When N2O on a single free h-BN sheet (0.74 intact molecules per nm²) is calculated with r2SCAN+rVV10, the min. nonbonded d(O···B), O in adsorbate, B in surface is 3.16 Å, the largest-magnitude change in N-O bond length on adsorption (signed) is 0.001 Å and the largest Δr(N–N) upon adsorption is 0.000 Å.